Computed values

At the r2SCAN meta-GGA level, Ni3Sb4 in C2/m, no. 12 (2.5 GPa) shows a longest Sb bond length in the first coordination shell of 2.895 Å and a relative volume change of -2.355 %.

According to r2SCAN meta-GGA, GaB4As3PSb in P1, no. 1 (biaxial ε_∥ = +1%, (100) plane) has a longest Sb bond length in the first coordination shell of 2.309 Å and a relative change in the (100) interplanar spacing of -0.382 %.